compound; symmetry; system; method; remark; ionization energy [eV]; experiment
MgCd2Zn2Te5; R3m; (11-20) surface plane, 6.7-Å-thick slab; DFT-LDA; -; 5.47; -
AlBP2; -; 2D sheet; HSE06@PBE; -; 5.63; -
Bi2O2Se; I4/mmm; (101) surface, 11.1 Å film; GGA-PBEsol; -; 4.63; Bi2O2Se (I4/mmm): ionisation energy 5.1 eV (n-type, valence band level)
GeSSe; P3m1; sheet, 2 layers; PBEsol0; doubtful: the step to a band edge, which was taken from another method's bands, may not hold here; 6.87; -
zinc-blende MgSe; F-43m; (110) surface, 6.3 Å film; r²SCAN; -; 6.13; -
zircon LuVO4; -; (1 1 0) surface plane, 4.9-Å-thick slab; GGA-PBEsol; -; 7.71; -
LiNbO3-type LiTaO3; -; (11-20) surface plane, 5.1-Å-thick slab; GGA-PBEsol; -; 6.35; -
ordered Mg0.4Zn0.6S; R3m; (11-20) surface plane, 5.8-Å-thick slab; GGA-PBEsol; -; 6.10; -
LiGaSe2; -; slab model of the (11-20) surface, film thickness ~8 Å, plane indexed on the ordered lattice, Te replacing the outermost Se atoms; GGA-PBE; -; 5.66; -
α-quartz GeO2; P3121; (0001) surface, 9.4 Å film; MS2; -; 8.32; -
In3Ga3S3TeSe2; -; 2D sheet; LAK; doubtful; 5.96; -
HfSn2S6; -; 2D sheet; HSE06@PBE; -; 7.43; -
V4GaS8; F-43m; (0 0 1) surface plane, 4.9-Å-thick slab; r²SCAN; doubtful; 5.46; -
In6Se5S; Cm; 2D sheet, N = 2 layers; PBE+D3(BJ); doubtful; 5.74; -
chalcostibite CuSbS2; -; (1 0 0) surface plane, 15.0-Å-thick slab; GGA-PBE; -; 5.07; CuSbS2 (Pnma): ionisation energy 4.98 eV (XPS)
ordered Ga0.8Al0.2Bi; Imm2; (1 0 0) surface plane, 9.0-Å-thick slab; GGA-PBEsol; -; 4.11; -
HfZrO4; P21/c; (010) surface, 9.8 Å film; PBE0@PBE; -; 9.25; -
ZrGeTe4; Cmc21; (110) surface, 7.7 Å film; HSE06@PBE; -; 5.05; -
Sr2HfZrO6; P21/c; (0 0 1) surface plane, 8.8-Å-thick slab; r²SCAN+rVV10; -; 6.03; -
Cd2HgTe3; I-4m2; (1 0 0) surface plane, 4.7-Å-thick slab; r²SCAN+D4; -; 5.53; -
Sc3InAlN5; Imm2; (0 1 0) surface plane, 9.0-Å-thick slab; revTPSS; -; 3.89; -
InGaSSe; P63mc; 2D sheet, layer count 1; RPBE+D3; doubtful; 5.70; -
Sn5Ge5H4; -; sheet; GGA-PBE; -; 4.49; -
NaAuSe; P63/mmc; (11-20) surface, 4.4 Å film; GGA-PBEsol; -; 3.62; -
rhombohedral Bi2Se3; R-3m; sheet, 1 layer; HSE06@PBE; -; 6.26; -
ferroelectric LiNbO3; -; (11-20) surface plane, 5.1-Å-thick slab; GGA-PBEsol; -; 6.36; -
Al5PAs4; I-4m2; (100) surface, 6.0 Å film; DFT-LDA; -; 5.44; -
Bi2Sb2Se3Te3; -; neutral Te vacancy (next to 3 Sb) in a sheet, 20-atom cell; r²SCAN; doubtful; 4.98; -
Al3As2Sb; P3m1; (11-20) surface, 4.1 Å film; GGA-PBE; -; 5.43; -
SnO; Pmn21; 2D sheet, layer count 1; optB86b-vdW; -; 5.56; SnO (P4/nmm): ionisation energy 4.65 eV (film, p-type, measured in air, photoelectron spectroscopy in air)
2H-SiC; -; (10-10) surface plane, 5.4 Å thick hydrogen-passivated film; GGA-PBE; -; 5.06; -
Sc2O3; C2/m; (1 0 0) surface plane, 11.3-Å-thick slab; GGA-PBEsol; -; 6.53; -